Calculated properties

L12 Pt3Ag (space group No. 221), +1.5% biaxial strain parallel to (110), zero out-of-plane strain; LDA; calculated band gap 0.00 eV
In3P2As (space group No. 44); r²SCAN; energy of formation -0.37 eV per atom